Calculated properties

interstitial H in amorphous In-Mg oxide (In:Mg = 5:1), mean over sites
functional: HISS + transition-state theory with r2SCAN prefactors
remark: a learned potential made the glass; not checked against measurements
order of magnitude (log10) of the per-second rate at which the proton moves to another O by its lowest-barrier hop at 100 °C, charge state +1: 4.9
order of magnitude (log10) of the per-second rate at which the proton moves to another O by its lowest-barrier hop at 250 °C, charge state +1: 7.2

SiO2(101) (α-cristobalite, 4.9 single silanols/nm²), reaction La-O-H* + InMe3 → La-O-InMe2* + CH4 (next cycle's ligand exchange; following O-H* + LaCp3 → O-La(C5H5)2* + CpH and then O-La(C5H5)2* + H2O → O-La(C5H5)(OH)* + CpH and then O-La(C5H5)(OH)* + H2O → O-La(OH)2* + CpH; the grafted La is bonded to two O and two OH of the surface), slab area 1.63 nm² per cell
functional: transition-state theory on r2SCAN+rVV10
remark: this method missed its lab check on barriers; a higher saddle may lie on the way; the reference surface relaxed to a lower form; the starting fragment isn't quite the equation's
common logarithm of the reaction rate in s⁻¹ per open site under 1 Torr of reactant gas at 300 °C: 3.2
common logarithm of the reaction rate in s⁻¹ per open site under 1 Torr of reactant gas at 400 °C: 2.8
lg(k/s⁻¹) for passage over the barrier from the adsorbed state at 100 °C: 0.1
lg(k/s⁻¹) for passage over the barrier from the adsorbed state at 200 °C: 2.5
lg(k/s⁻¹) for passage over the barrier from the adsorbed state at 300 °C: 4.0
lg(k/s⁻¹) for passage over the barrier from the adsorbed state at 400 °C: 5.1

a free-standing (001) film of 6 cation layers cut from monoclinic (P21/c) Hf0.5Zr0.5O2, Hf and Zr in alternate planes, 2×1 cell, bare, doped with 2 Nd for Hf and 1 O vacancy per 53 Å² cell, dopants in the second cation layer at the face with the lower vacuum level before doping
functional: one-shot HSE06 on r2SCAN+rVV10 orbitals and geometries
remark: not checked against measurements; the doped film is only metastable; includes a move of the O vacancy to the surface
solution energy of Nd taking up hexagonal Nd2O3 and giving off monoclinic HfO2: 0.440 eV per Nd

amorphous Ga-Zn-O with Ga:Zn = 1:1, Ga atom (bonded to 4 O; 3.62 Å from the defect) at an O vacancy (charge +2; the missing O was bonded to 1 Ga and 2 Zn; nearest metals Zn at 2.5 Å, Zn at 2.5 Å, Ga at 2.8 Å, Ga at 3.1 Å and Ga at 3.4 Å)
functional: HSE06 on r2SCAN geometries
remark: such values missed their lab check; a learned potential made the glass; includes a lasting rearrangement of the glass
⁷¹Ga quadrupolar coupling constant C_Q: -15.6 MHz

gaseous MnCp(CO)(N2)⁻, doublet, anion of: carbonyl(cyclopentadienyl)(dinitrogen)manganese
functional: ωB97X-D3(BJ)
unpaired spin population on the carbon monoxide ligand from Hirshfeld analysis: -0.25
Hirshfeld spin population on the dinitrogen ligand: -0.33

a single Fe adatom on Si(100)-(2×1), with one Cl on each dimer atom
functional: r2SCAN+rVV10
remark: this method missed its lab check on metal adatoms; one such structure, met by chance
adsorption energy relative to the gas-phase atom after incorporation into or restructuring of the surface: -3.225 eV

amorphous Si3N4 with 4.3 F and 4.3 NH per nm², Cl atom (bonded to Al; one of 3 alike) of intact adsorbed AlCl3, coverage 0.86 per nm²
functional: r2SCAN ΔSCF on r2SCAN+rVV10 geometries
remark: its lab check passed, but had no case like this; one small patch, and a learned potential made the glass; the surface is metastable, as it has a lower form
EB(Cl 2p3/2) (adsorbate-free surface E_vac = 0, calibrated to one experimental line): 203.71 eV

I transfer to the surface (SiH2I2* → SiH2I* + I*) on the Si-terminated (112) slab of tetragonal MoSi2 with a preadsorbed Cl layer of 8.1 atoms nm⁻², cell cross-section 1.24 nm^2
functional: harmonic transition-state theory on rev-vdW-DF2
remark: this method missed its lab check on clean surfaces' barriers; the surface itself rearranges; the layer has a lower arrangement that the search missed; the layer rearranges into a higher form than its reference, and a lower one may exist; may include a further rebuilding of the surface; the barrier may be too low, as DFT didn't follow the whole path
log10(kf/s⁻¹) at 200 °C: -10.7
log10(kf/s⁻¹) at 300 °C: -6.6
log10(kf/s⁻¹) at 400 °C: -3.7

amorphous 1:1:2 indium-gallium-zinc oxide, In atom (bonded to 5 O; to 6 O without the defect; 2.27 Å from the defect) at an O vacancy (charge +2; the missing O was bonded to 2 In, 1 Ga and 1 Zn; nearest metals In at 2.3 Å, Zn at 2.5 Å, Ga at 2.8 Å, In at 2.8 Å and Ga at 3.0 Å)
functional: DFT-r2SCAN
remark: not checked against measurements; a learned potential made the glass; without the cell's charged background, about 0.2 eV higher per unit of positive charge; with the core hole its sign may differ
initial-state ΔBE(In 1s) vs. the In mean in the defect-free film: 0.55 eV
defect-induced initial-state shift in the In 1s binding energy of the same atom: 0.67 eV

gaseous VO(OH)3, name: trihydroxooxovanadium
functional: G0W0@ωB97X-D3(BJ)//ωB97X-D3(BJ)
remark: not checked against measurements
vertical ionization energy from occupied level 7 (counted from the HOMO, degenerate levels as one): 17.2 eV
vertical ionization energy from occupied level 8 (counted from the HOMO, degenerate levels as one): 17.3 eV
vertical ionization energy from occupied level 9 (counted from the HOMO, degenerate levels as one): 28.9 eV
vertical ionization energy from occupied level 10 (counted from the HOMO, degenerate levels as one): 30.8 eV

4H-SiC [P63mc], vanadium (V, which isn't a vacancy) on Si's site next to interstitial F, 4H polytype, charge +1, spin 1/2, on the quasi-cubic site of Si, about C1 symmetry, nucleus: Si with 4 C at 1.82 to 1.97 Å and 1 V at 2.57 Å, 2.57 Å from the atom with the most spin
functional: PBEsol on HSE06 geometries
remark: the isotropic part lacks core polarization
isotropic hyperfine interaction with the ²⁹Si nucleus: -22.7 MHz
anisotropic HF interaction constant b for ²⁹Si (defined by A∥ = a + 2b): -0.47 MHz

cubic CoSi [#198], I_i defect, preferred site: substitutional I_Si with a Si_Co antisite and an off-lattice Co, nearest neighbours of I: 6 Co, 7 Si, μ_I from I2(g)
functional: PBEsol on rescaled r2SCAN geometries
remark: not checked against measurements; the small cell strains the interstitial, raising its energy
E_sol (no ZPE): 11.12 eV
energy of solution corrected for zero-point vibrations using r2SCAN frequencies: 11.14 eV

a-InGaZnO4 model prepared by cooling at 3 K/ps, Ga atom (bonded to 5 O; 3.00 Å from the defect) at an O vacancy holding one H (charge -1; as H on metal; the missing O was bonded to 2 Ga and 2 Zn; nearest metals Ga at 1.6 Å, Zn at 1.7 Å, Zn at 2.0 Å, Ga at 2.5 Å and Zn at 3.4 Å)
functional: DFT-r2SCAN
remark: not checked against measurements; a learned potential made the glass; it may ionize in a larger cell; metals trap two of the electrons, and in HSE06 such forms are almost never as stable as charge +1; without the cell's charged background, about 0.2 eV higher per unit of positive charge; with the core hole its sign may differ
initial-state ΔBE(Ga 1s) vs. the Ga mean in the defect-free film: 0.13 eV
defect-induced initial-state shift in the Ga 1s binding energy of the same atom: 0.10 eV

H at an interstitial site in amorphous In-Si oxide (In:Si = 5:1 at. ratio), q = +1, H attached to an O that binds In at 2.30 Å, 2.31 Å and 2.46 Å, with the second-nearest O 2.29 Å from H
functional: DFT-r2SCAN
remark: a learned potential made the glass; this method's wavenumbers just missed their lab check
harmonic wavenumber of the O–H stretching mode: 3582 1/cm
oxygen–hydrogen bond length: 0.976 angstrom
Bader atomic charge of H: 0.59 e

P_C–H complex near the interface between SiO2 and the polar faces of 4H-SiC, 3.8 Å inside 4H-SiC from interface 1, SiO2/4H-SiC on the (0001) Si face
functional: HISS
remark: one site in one model; shallow levels aren't counted; the passivant doesn't stay bonded at the defect
stable charge state at the VBM of 4H-SiC: 2 e
equilibrium charge state at EF = EC in 4H-SiC: 0.00 e

the aqueous cleavage of the Si-N bond of Si(NH2)F2-N(SiH3)2 (a cluster model of silicon nitride) by two HF, 3 further explicit waters, etchant at 1 mol/L, its parts already together, associative path
functional: r2SCAN-D4/SMD//B3LYP-D4
remark: this method missed its lab check
ΔG(isolated reactants → Si–N cleavage TS4) at 25 °C: -74.8 kJ mol⁻¹
Gibbs free energy change from the separated reactants to the product complex at 25 °C: -119.4 kJ mol⁻¹

adsorbed Al(CH3)2Cl on CoAl(110) (mixed Al/Co termination, CH2CHCH2 precoverage 3.3 nm⁻²), cell cross-section 0.91 nm^2
functional: r2SCAN+rVV10//rev-vdW-DF2
remark: the same calculation in rev-vdW-DF2 missed its lab check on clean surfaces; an adsorbed state may be short-lived; it may split as it lands; the slab's lower magnetic state isn't used
ΔE_ads relative to the clean surface (positive = weaker adsorption): -0.11 eV

transition state of the gas-phase ligand exchange Pt(acac)2 + BCl3 → Pt(acac)Cl + BCl2OC(CH3)(CHC(CH3)(O)), singlet path, step 1 of 2; acac: acetylacetonate
functional: ωB97X-D3(BJ)
absolute value of the imaginary frequency: 154 1/cm
Hirshfeld group charge Q of the atoms originating from the first reactant: 0.39 e

aqueous cleavage of the As-O bond of As(OH)2-OAs(OH)2 (a cluster model of the native oxide of a III-V compound of As) by OH⁻, 3 added explicit waters, c(etchant) = 1 mol/L, along the associative path
functional: ωB97M-V/SMD//B3LYP-D4
remark: this method missed its lab check
gas-phase electronic contribution to ΔG‡ at 25 °C: 40.4 kJ mol⁻¹
continuum solvation term of the activation Gibbs energy ΔG‡ at 25 °C: 7.2 kJ mol⁻¹
zero-point energy contribution to the Gibbs free energy of activation at 25 °C: -4.6 kJ mol⁻¹
thermal enthalpy term in the activation free energy at 25 °C: -2.0 kJ mol⁻¹
ΔG‡ − ΔH‡ at 25 °C (entropic term, −TΔS‡): 5.1 kJ mol⁻¹

the reaction Si3H8* → SiH3SiHSiH3* + H* on Ni/Si-terminated NiSi(111) precovered with 1.3 iPr-amd per nm², 1.54 nm² cell, iPr-amd: N,N'-diisopropylacetamidinate
functional: r2SCAN+rVV10//rev-vdW-DF2
remark: not checked against measurements; an adsorbed state may be short-lived; only a state on top of the layer, and a chemisorbed one may have been missed; it may split as it lands
ΔrE for separately adsorbed species: -1.48 eV

wurtzite GaN [#186], Zn_Ga-B_Ga pair, charge 0, spin 1/2, about C1 symmetry, nucleus: Zn with 4 N at 2.01 to 2.14 Å, part of the defect, 3.83 Å from the atom with the most spin
functional: DFT-HSE06
eQV_zz/h (⁶⁷Zn): 12.3 MHz
quadrupole asymmetry parameter: 0.59
local spin population from Voronoi analysis: 0.000 electrons

MoS2, knocked-on molybdenum atom, 2H, atom with 6 S neighbours, 150-atom supercell, 0 K, lattice constants from r2SCAN+rVV10, PKA direction ≈3° from [10-10], 65° from the direction to a bonded neighbour, path passing 1.4 Å from the Mo atom 2.8 Å along it, one MD run with a 51.4 eV PKA
functional: r2SCAN molecular dynamics
residual Mo vacancy count: 1
residual S vacancy count: 0.00
residual misplaced atom count (interstitial, shifted or anti-site): 1
number of atoms that replaced another atom of the same element: 0.00
distance between the initial and final positions of the primary knock-on atom (PKA): 4.2 angstrom

the reaction Pt(CH3)3(Cp)* → Pt(cyclo[CCHCHCHCH])(CH3)3* + H* on Si-terminated PtSi(011) (axes b < a < c) precovered with 3.8 N(CH3)2 per nm², 1.58 nm² cell
functional: optB88-vdW//rev-vdW-DF2
remark: the same calculation in rev-vdW-DF2 missed its lab check on clean surfaces' barriers; it binds differently on the clean surface
change in transition-state energy from the clean surface, with both energies relative to the gas: 0.55 eV

fluorinated (010)-oriented beta-phase Ga2O3, fluorine areal density 11.6×10¹⁴ cm⁻², reaction Ga(CF3COO)3* → Ga vacancy + Ga(CF3COO)3(g) at a top Ga atom (originally bonded to 3 F and 2 O), 1.37 nm^2 surface supercell
functional: r2SCAN+rVV10
remark: not checked against measurements; a state may be metastable; the surface is metastable, as it has a lower form
desorption energy (E_des) of the etch product: 5.60 eV

paraguanajuatite (Bi2Se3), Fe_i defect, atoms exchanged with reservoirs of the pure elements
functional: r2SCAN+rVV10 with HSE06 band edges
remark: a lower state may be missing; not checked against measurements
midgap formation energy: 0.36 eV
equilibrium charge state for a mid-gap Fermi level: 3 e

bare Ir(111) surface, O atom (in Cl2MoO; bonded to Mo, and to Ir of the surface) of the adsorbed product of the step MoO2Cl2 → MoOCl2* + O*, adsorbate coverage of 0.98 per nm²
functional: r2SCAN ΔSCF on r2SCAN+rVV10 geometries
remark: not checked against measurements; the product may have lower forms
O 1s binding energy shift relative to O bonded to Mo in gas-phase MoO2Cl2 (work function of the adsorbate-free surface added): -2.52 eV
O 1s BE shift, initial-state part (adsorbate-free surface WF added, reference: O bonded to Mo in gas-phase MoO2Cl2): 0.64 eV
electronic relaxation part of the work-function-corrected oxygen 1s XPS shift vs. O attached to Mo in MoO2Cl2 vapour (Φ of the adsorbate-free surface added): -3.16 eV

zinc-blende AlAs [F-43m], vacancy of Al, net spin 2 μB at charge +1 and 3 μB at charge 0, in a metastable form at charge +1
functional: DFT-r2SCAN
remark: the same atoms are lower as another defect; may be a broken-symmetry spin state; the spin is unsure; one charge would lose its carrier to a band; from an extrapolated curve; such values missed their lab check
Franck–Condon shift dFC in charge state +1, from the geometry of charge state 0: 0.09 eV
electron–phonon coupling strength (Huang–Rhys factor) in charge state +1, from the geometry of charge state 0: 6.2

ordered Hf0.5Zr0.5O2 [#7], H_i-Ti_Hf pair, polar orthorhombic phase, Hf and Zr in alternate (001) planes, charge -3, spin 1, about C1 symmetry, nucleus: Hf with 7 O at 2.06 to 2.23 Å, 3.47 Å from the atom with the most spin
functional: PBEsol on HSE06 geometries
remark: hardly checked against measurements for such a metal; the isotropic part lacks core polarization
isotropic hyperfine coupling constant of ¹⁷⁷Hf: 8.04 MHz
¹⁷⁷Hf anisotropic hyperfine parameter b (A∥ = a + 2b): -0.23 MHz

SiH2I2 on clean Pd(111), coverage 0.95 per nm², reacted: split into SiH (on Pd), H (on Pd) and 2 × I (on Pd), 1 Si-H and 2 I-Si bonds opened
functional: r2SCAN+rVV10
remark: this method missed its lab check
energy change on reactive adsorption of the gas-phase molecule (negative if exothermic): -5.53 eV

orthorhombic Pca2_1 ZrO2:Mg (3.12% of cation sites) with compensating vacancies on 1.56% and additional uncompensated vacancies on 1.56% of the O sites, fully relaxed, single Zr31MgO62 SQS
functional: r2SCAN+rVV10
effective coordination number around Mg: 5.5
average bond length lav of Mg: 2.108 angstrom
effective coordination number around Zr: 6.6
average bond length lav of Zr: 2.142 angstrom
effective coordination number around O: 3.4
average bond length lav of O: 2.140 angstrom

H:Si(001)-2×1, reaction Ga(CH3)3(g) + H* → Ga(CH3)2* + CH4(g) (exchange with a surface group; the two bonds swap partners) at a surface Ge atom next to Si, slab area 2.36 nm² per cell
functional: transition-state theory on HSE06-D3(BJ)//r2SCAN+rVV10 with a ωB97M-V cluster correction
remark: not checked against measurements
lg(k/s⁻¹) for passage over the barrier from the adsorbed state at 800 °C: 6.8
lg(k/s⁻¹) for passage over the barrier from the adsorbed state at 1000 °C: 7.6

free-standing (100) slab of polar orthorhombic (Pca21) ZrO2 with 6 cation layers, polar axis [001], bare (1×2) slab, 2 Nd on Zr sites and 1 oxygen vacancy per 51 Å², dopants in the topmost cation layer
functional: r2SCAN+rVV10
remark: not checked against measurements; the doped film is only metastable
solution energy of Nd taking up hexagonal Nd2O3 and giving off monoclinic ZrO2: -0.123 eV per Nd
vacuum-level offset of the doped film minus that of the undoped film (dopant-side face relative to the opposite face): -1.56 eV